wurtzite MgS(11-20) surface in P6_3mc, no. 186 (t_film = 14.1 Å) was studied in TASK, where its IP equals 6.9 eV.
BeNaP(100) surface in P4/nmm, no. 129 (t_film = 7.5 Å) was studied in r2SCAN+D4, where its IP equals 3.7 eV.
Within HSE06, PdBaO3(100) surface in C2/m, no. 12 (t_film = 9.7 Å) is found to have an IP of 4.9 eV.
Within WC, the (001) surface of LaBrI2 in P21/m (7.5 Å film) is found to have an IP of 6.6 eV.